1. HfZr₂S₃ [R32, no. 155]: PBE density 7.168 g/cm³, mean distance to the nearest neighbour 2.626 Å, lattice constant a 5.946 Å, lattice constant c 10.38 Å, mean distance from Hf to its 6 nearest neighbours 2.624 Å, mean distance from Zr to its 6 nearest neighbours 2.634 Å